First-principles data

When L10 CoNi is calculated with PBEsol, the atomic volume is 10.4 Å3/atom.